Simulation summary

According to r2SCAN on r2SCAN+rVV10 geometries, the adsorbed product of the step SiCl4 → SiCl3* + Cl* on bare Pt(111) (coverage 0.94 per nm²) (remark: the program warned about the relaxation's electronic state; the product may have lower forms) has a work function with the adsorbate present of 5.76 eV.